Task: estimate the PET-OMAD-S (machine-learned potential) result for In<sub>5</sub>GaNP<sub>4</sub>As (R3).
Answer: VRH shear modulus G 32.43 GPa, Young's modulus (Voigt–Reuss–Hill average) 84.43 GPa, single-crystal elastic constant C11 119.0 GPa, single-crystal elastic constant C12 54.05 GPa, single-crystal elastic constant C13 40.18 GPa and single-crystal elastic constant C33 131.6 GPa

Q: What does PET-MAD-S 1.6 (machine-learned potential) give for the Y-Rh-In compound Y<sub>3</sub>Rh<sub>2</sub>In (P4/mmm)?
A: The VRH shear modulus G is 27.31 GPa, the Young's modulus (Voigt–Reuss–Hill average) is 73.31 GPa, the single-crystal elastic constant C11 is 124.5 GPa, the single-crystal elastic constant C12 is 55.30 GPa, the single-crystal elastic constant C13 is 66.42 GPa and the single-crystal elastic constant C33 is 82.80 GPa.

Task: estimate the GGA-PBEsol result for Cd<sub>3</sub>Zn<sub>3</sub>Te<sub>2</sub>S<sub>2</sub>Se<sub>2</sub> (Cm).
Answer: VRH shear modulus G 20.35 GPa, Young's modulus (Voigt–Reuss–Hill average) 54.28 GPa, mixing energy relative to Cd<sub>3</sub>Zn<sub>3</sub>S<sub>4</sub>Se<sub>2</sub> and Cd<sub>3</sub>Zn<sub>3</sub>Te<sub>4</sub>Se<sub>2</sub> in the Cm structure 19.92 meV atom⁻¹, VRH Poisson's ratio 0.334, longitudinal acoustic velocity (polycrystalline average) 3.878 km s⁻¹ and transverse wave speed c<sub>T</sub> in a polycrystalline solid 1.936 km s⁻¹

Q: What does PET-OMAD-S (machine-learned potential) give for Y3Pt2Cd4 (C2/m)?
A: The VRH shear modulus G is 28.36 GPa, the Young's modulus (Voigt–Reuss–Hill average) is 75.54 GPa, the highest Γ-point phonon frequency of the simulation cell is 199.8 cm-1, the VRH Poisson's ratio is 0.332, the longitudinal acoustic velocity (polycrystalline average) is 3.492 km s⁻¹ and the transverse wave speed c<sub>T</sub> in a polycrystalline solid is 1.753 km s⁻¹.

Task: estimate the GGA-PBEsol result for ordered In<sub>0.5</sub>Ga<sub>0.5</sub>S (C2/c).
Answer: VRH shear modulus G 11.46 GPa, Young's modulus (Voigt–Reuss–Hill average) 29.65 GPa, highest Γ-point phonon frequency of the simulation cell 387.3 cm-1 and longitudinal acoustic velocity (polycrystalline average) 2.964 km s⁻¹

Q: What does PET-OMAD-S (machine-learned potential) give for the Sc-Zr-Ru-Ga compound ScZrRuGa (P4mm)?
A: The VRH shear modulus G is 53.99 GPa, the Young's modulus (Voigt–Reuss–Hill average) is 140.9 GPa, the single-crystal elastic constant C11 is 190.0 GPa, the single-crystal elastic constant C12 is 89.75 GPa, the single-crystal elastic constant C13 is 95.19 GPa and the single-crystal elastic constant C33 is 148.4 GPa.

Task: estimate the PET-OMAD-S (machine-learned potential) result for GaAl<sub>2</sub>N<sub>2</sub>P (P3m1).
Answer: VRH shear modulus G 63.61 GPa, Young's modulus (Voigt–Reuss–Hill average) 164.4 GPa, single-crystal elastic constant C11 212.8 GPa, single-crystal elastic constant C12 89.44 GPa, single-crystal elastic constant C13 72.15 GPa and single-crystal elastic constant C33 300.6 GPa

Task: estimate the PET-OMAD-S (machine-learned potential) result for In<sub>4</sub>Ga<sub>3</sub>BSb<sub>8</sub> (P3m1).
Answer: VRH shear modulus G 21.31 GPa, Young's modulus (Voigt–Reuss–Hill average) 55.52 GPa, single-crystal elastic constant C11 73.39 GPa, single-crystal elastic constant C12 35.05 GPa, single-crystal elastic constant C13 26.86 GPa and single-crystal elastic constant C33 99.33 GPa

Q: What does GGA-PBEsol give for ordered In<sub>0.5</sub>Ga<sub>0.5</sub>As<sub>0.5</sub>Sb<sub>0.5</sub> (P3m1)?
A: The VRH shear modulus G is 27.41 GPa, the Young's modulus (Voigt–Reuss–Hill average) is 70.20 GPa, the single-crystal elastic constant C11 is 93.60 GPa, the single-crystal elastic constant C12 is 37.97 GPa, the single-crystal elastic constant C13 is 26.07 GPa and the single-crystal elastic constant C33 is 112.3 GPa.

Task: estimate the SevenNet-0 (machine-learned potential) result for Co6CuAg (Pmm2).
Answer: VRH shear modulus G 57.77 GPa, Young's modulus (Voigt–Reuss–Hill average) 155.4 GPa, highest Γ-point phonon frequency of the simulation cell 254.9 cm-1, VRH Poisson's ratio 0.345, longitudinal acoustic velocity (polycrystalline average) 5.151 km s⁻¹ and transverse wave speed c<sub>T</sub> in a polycrystalline solid 2.507 km s⁻¹

Q: What does PET-OMat-S (machine-learned potential) give for the Pd-Ag compound Pd<sub>3</sub>Ag<sub>8</sub> (C2/m)?
A: The VRH shear modulus G is 33.32 GPa, the Young's modulus (Voigt–Reuss–Hill average) is 90.47 GPa, the VRH Poisson's ratio is 0.358, the longitudinal acoustic velocity (polycrystalline average) is 3.784 km s⁻¹, the transverse wave speed c<sub>T</sub> in a polycrystalline solid is 1.782 km s⁻¹ and the Debye temperature Θ<sub>D</sub> from the average sound velocity is 232.2 K.

Q: What does GGA-PBEsol give for W3Si5Ge (C2)?
A: The VRH shear modulus G is 147.9 GPa, the Young's modulus (Voigt–Reuss–Hill average) is 364.6 GPa, the highest Γ-point phonon frequency of the simulation cell is 415.3 cm-1, the mixing energy relative to WSi<sub>2</sub> and WGe<sub>2</sub> in the P6222 structure is 15.12 meV atom⁻¹, the VRH Poisson's ratio is 0.233 and the longitudinal acoustic velocity (polycrystalline average) is 6.402 km s⁻¹.

Task: estimate the PET-OMat-S+D3(BJ) (machine-learned potential) result for Ga<sub>2</sub>SiTe (I-42d).
Answer: VRH shear modulus G 29.48 GPa, Young's modulus (Voigt–Reuss–Hill average) 74.51 GPa, single-crystal elastic constant C11 79.18 GPa, single-crystal elastic constant C12 40.46 GPa, single-crystal elastic constant C13 38.56 GPa and single-crystal elastic constant C33 79.52 GPa

Task: estimate the SevenNet-l3i5 (machine-learned potential) result for IrRh4Al5 (P4/mmm).
Answer: VRH shear modulus G 45.43 GPa, Young's modulus (Voigt–Reuss–Hill average) 126.9 GPa, single-crystal elastic constant C11 224.6 GPa, single-crystal elastic constant C12 197.1 GPa, single-crystal elastic constant C13 190.1 GPa and single-crystal elastic constant C33 235.3 GPa

Task: estimate the PET-OMAD-S (machine-learned potential) result for half-Heusler LiMgAs.
Answer: VRH shear modulus G 33.93 GPa, Young's modulus (Voigt–Reuss–Hill average) 83.42 GPa, single-crystal elastic constant C11 93.86 GPa, single-crystal elastic constant C12 30.13 GPa, single-crystal elastic constant C44 35.38 GPa and VRH Poisson's ratio 0.229

Task: estimate the MACE-MPA-0 (machine-learned potential) result for ordered Cs<sub>0.25</sub>Rb<sub>0.75</sub>ScS<sub>2</sub> (R3m).
Answer: VRH shear modulus G 25.30 GPa, Young's modulus (Voigt–Reuss–Hill average) 63.93 GPa, single-crystal elastic constant C11 79.56 GPa, single-crystal elastic constant C12 29.02 GPa, single-crystal elastic constant C13 21.22 GPa and single-crystal elastic constant C33 104.3 GPa

Q: What does SevenNet-0 (machine-learned potential) give for the Fe-Ni compound Fe<sub>3</sub>Ni<sub>8</sub> (C2/m)?
A: The VRH shear modulus G is 53.89 GPa, the Young's modulus (Voigt–Reuss–Hill average) is 146.2 GPa, the VRH Poisson's ratio is 0.356, the longitudinal acoustic velocity (polycrystalline average) is 5.267 km s⁻¹, the transverse wave speed c<sub>T</sub> in a polycrystalline solid is 2.487 km s⁻¹ and the Debye temperature Θ<sub>D</sub> from the average sound velocity is 374.2 K.

Task: estimate the Stillinger-Weber (force field) result for Cd3Hg2S2Te3 (Cm).
Answer: VRH shear modulus G 21.73 GPa, Young's modulus (Voigt–Reuss–Hill average) 56.89 GPa, VRH Poisson's ratio 0.309, longitudinal acoustic velocity (polycrystalline average) 3.461 km s⁻¹, transverse wave speed c<sub>T</sub> in a polycrystalline solid 1.820 km s⁻¹ and Debye temperature Θ<sub>D</sub> from the average sound velocity 195.0 K

Task: estimate the optPBE-vdW result for ordered Zr<sub>0.5</sub>Ti<sub>1.5</sub>CSe (P3m1).
Answer: VRH shear modulus G 111.1 GPa, Young's modulus (Voigt–Reuss–Hill average) 268.7 GPa, single-crystal elastic constant C11 283.2 GPa, single-crystal elastic constant C12 78.20 GPa and single-crystal elastic constant C13 90.78 GPa

Q: What does PET-MAD-S 1.6 (machine-learned potential) give for the Ca-Mg-Ag compound Ca<sub>3</sub>MgAg<sub>2</sub> (P4/mmm)?
A: The VRH shear modulus G is 16.62 GPa, the Young's modulus (Voigt–Reuss–Hill average) is 43.10 GPa, the single-crystal elastic constant C11 is 53.19 GPa, the single-crystal elastic constant C12 is 24.98 GPa, the single-crystal elastic constant C13 is 29.15 GPa and the single-crystal elastic constant C33 is 45.78 GPa.

Task: estimate the PET-OMat-S (machine-learned potential) result for SrAsH (P2<sub>1</sub>/m).
Answer: VRH shear modulus G 18.90 GPa, Young's modulus (Voigt–Reuss–Hill average) 47.52 GPa, VRH Poisson's ratio 0.257, longitudinal acoustic velocity (polycrystalline average) 3.796 km s⁻¹, transverse wave speed c<sub>T</sub> in a polycrystalline solid 2.171 km s⁻¹ and Debye temperature Θ<sub>D</sub> from the average sound velocity 254.1 K

Q: What does GGA-PBEsol give for BaSr2S3 (C2/c)?
A: The VRH shear modulus G is 30.77 GPa, the Young's modulus (Voigt–Reuss–Hill average) is 76.69 GPa, the VRH Poisson's ratio is 0.246, the longitudinal acoustic velocity (polycrystalline average) is 4.784 km s⁻¹, the transverse wave speed c<sub>T</sub> in a polycrystalline solid is 2.776 km s⁻¹ and the Debye temperature Θ<sub>D</sub> from the average sound velocity is 300.9 K.

Task: estimate the MACE-MPA-0 (machine-learned potential) result for HfMn<sub>4</sub>As<sub>2</sub> (hafnium manganese arsenide) (P4<sub>2</sub>/mnm).
Answer: VRH shear modulus G 61.85 GPa, Young's modulus (Voigt–Reuss–Hill average) 159.9 GPa, single-crystal elastic constant C11 186.9 GPa, single-crystal elastic constant C12 90.16 GPa, single-crystal elastic constant C13 98.15 GPa and single-crystal elastic constant C33 213.6 GPa

Q: What does PET-OMat-S (machine-learned potential) give for Co3Ni8 (C2/m)?
A: The VRH shear modulus G is 96.50 GPa, the Young's modulus (Voigt–Reuss–Hill average) is 248.4 GPa, the VRH Poisson's ratio is 0.287, the longitudinal acoustic velocity (polycrystalline average) is 5.976 km s⁻¹, the transverse wave speed c<sub>T</sub> in a polycrystalline solid is 3.266 km s⁻¹ and the Debye temperature Θ<sub>D</sub> from the average sound velocity is 490.8 K.

Task: estimate the Stillinger-Weber (force field) result for HgZnSe2 (Pna21).
Answer: VRH shear modulus G 22.67 GPa, Young's modulus (Voigt–Reuss–Hill average) 60.16 GPa, VRH Poisson's ratio 0.327, longitudinal acoustic velocity (polycrystalline average) 3.561 km s⁻¹, transverse wave speed c<sub>T</sub> in a polycrystalline solid 1.806 km s⁻¹ and Debye temperature Θ<sub>D</sub> from the average sound velocity 205.2 K

Q: What does GGA-PBEsol give for ZnSnPAs (I2<sub>1</sub>2<sub>1</sub>2<sub>1</sub>)?
A: The VRH shear modulus G is 36.35 GPa, the Young's modulus (Voigt–Reuss–Hill average) is 92.31 GPa and the VRH Poisson's ratio is 0.270.

Task: estimate the PET-MAD-S 1.6 (machine-learned potential) result for CsCuSe (cesium copper selenide) (Cmcm).
Answer: VRH shear modulus G 6.77 GPa, Young's modulus (Voigt–Reuss–Hill average) 17.64 GPa, VRH Poisson's ratio 0.302, longitudinal acoustic velocity (polycrystalline average) 2.402 km s⁻¹, transverse wave speed c<sub>T</sub> in a polycrystalline solid 1.279 km s⁻¹ and Debye temperature Θ<sub>D</sub> from the average sound velocity 127.9 K

Task: estimate the r²SCAN result for CsK<sub>2</sub>I<sub>3</sub> (cesium potassium iodide) (I4/mmm).
Answer: VRH shear modulus G 5.36 GPa, Young's modulus (Voigt–Reuss–Hill average) 13.83 GPa, single-crystal elastic constant C11 17.65 GPa, single-crystal elastic constant C12 12.07 GPa, single-crystal elastic constant C13 2.96 GPa and single-crystal elastic constant C33 27.05 GPa

Task: estimate the WC result for LiAlS2 (I-42d).
Answer: VRH shear modulus G 19.84 GPa, Young's modulus (Voigt–Reuss–Hill average) 52.17 GPa, single-crystal elastic constant C11 67.22 GPa, single-crystal elastic constant C12 30.39 GPa, single-crystal elastic constant C13 42.21 GPa and single-crystal elastic constant C33 58.53 GPa

Task: estimate the PET-OMat-S (machine-learned potential) result for ordered Hf<sub>0.25</sub>Zr<sub>0.75</sub>IrNi (Cm).
Answer: VRH shear modulus G 61.14 GPa, Young's modulus (Voigt–Reuss–Hill average) 165.5 GPa, highest Γ-point phonon frequency of the simulation cell 245.3 cm-1, mixing energy relative to HfIrNi and ZrIrNi in the Cmcm structure 0.483 meV atom⁻¹, VRH Poisson's ratio 0.353 and longitudinal acoustic velocity (polycrystalline average) 4.628 km s⁻¹

Task: estimate the PET-OMat-S (machine-learned potential) result for CuAgIn<sub>2</sub>Sb<sub>2</sub>S<sub>8</sub> (Imm2).
Answer: VRH shear modulus G 20.11 GPa, Young's modulus (Voigt–Reuss–Hill average) 54.48 GPa, highest Γ-point phonon frequency of the simulation cell 323.3 cm-1, mixing energy relative to AgInSbS<sub>4</sub> and CuInSbS<sub>4</sub> in the Imma structure 4.250 meV atom⁻¹, VRH Poisson's ratio 0.354 and longitudinal acoustic velocity (polycrystalline average) 4.358 km s⁻¹

Q: What does MACE-MPA-0 (machine-learned potential) give for Sc<sub>2</sub>GeO<sub>5</sub> (I4<sub>1</sub>/amd)?
A: The VRH shear modulus G is 71.28 GPa, the Young's modulus (Voigt–Reuss–Hill average) is 184.1 GPa, the single-crystal elastic constant C11 is 305.8 GPa, the single-crystal elastic constant C12 is 112.4 GPa, the single-crystal elastic constant C13 is 95.32 GPa and the single-crystal elastic constant C33 is 170.2 GPa.